Simulation summary

HSE predicts that W-S vacancy pair on neighboring sites in free-standing single-layer 2H-WS2 (remark: not checked against measurements) has a binding energy (positive if they attract) (between neutral defects) of 2.14 eV.
r2SCAN+rVV10 predicts that a vacancy of Te beside a vacancy of Te across the layer in free-standing monolayer 2H-MoTe2 (remark: not checked against measurements) has a binding energy (positive if they attract) (between neutral defects) of 0.90 eV.
HSE predicts that an out-of-plane pair of neighboring N_Se substitutions in unsupported monolayer 2H-WSe2 (remark: not checked against measurements) has a binding energy (positive if they attract) (between neutral defects) of 0.16 eV.